DFT results

Zr-Co-Cu compound Zr3Co8Cu [#160]; r2SCAN+DMFT at 600 K with a fixed double counting, paramagnetic, from the conductivity under 0.5 eV; plasma energy of the conductivity under 0.5 eV by DMFT 4.35 eV
cobalt silicide Co2Si3 [#116]; r2SCAN, for the best-conducting or the mean polarisation (remark: above a zero of ε1 at 1.24 eV that is too damped to count); energy of the lowest plasmon for the best-conducting or the mean polarisation 21.03 eV
thulium antimonide Tm3Sb [#86]; DFT (r2SCAN) (remark: 4f moments left out; the magnetic order is undecided); largest atomic moment 0.15 μB; magnetisation 0.07 T; size of the spin polarisation at Fermi level 2 %
ε-FeSi [P213]; DFT (r2SCAN); formation energy -0.28 eV/atom [lab value: formation enthalpy -80.3 kJ/mol (298 K)]
AlBCu2Se4 [#82]; DFT (r2SCAN); volume 19.2 Å³/atom
CaZnOSe [P63mc]; DFT (r2SCAN); static dielectric constant 11.1
AsIO5 (021) [#15]; DFT (r2SCAN); surface energy 0.25 J/m2
Ag2MgS3SiTe [#8]; hybrid DFT (HSE06); calculated least direct gap 2.05 eV
scandium iron silicide Sc2Fe3Si [#194], (10-11)-oriented surface; DFT (r2SCAN); work function 3.30 eV
barium ferrate (BaFeO4) [#88]; hybrid DFT (HSE06); calculated band gap 3.05 eV
zirconium phosphide Zr3P [#86]; DFT (r2SCAN); density 6.41 g/cm³; energy above competing phases -49 meV/atom; cohesive energy 6.06 eV/atom; states at Fermi level 0.72 per eV per atom
O4TeZn [#13], element: Te; PBEsol, harmonic; lowest optical phonon at Γ (negative if imaginary) by PBEsol 109 cm⁻¹; highest phonon at Γ without the LO shift by PBEsol 751 cm⁻¹; lowest phonon among the waves that double the cell (negative if imaginary) by PBEsol 76 cm⁻¹; most imaginary phonon (negative, or 0 if there is none) by PBEsol 0 cm⁻¹; top of the phonon spectrum by PBEsol 778 cm⁻¹; mean phonon frequency by PBEsol 364 cm⁻¹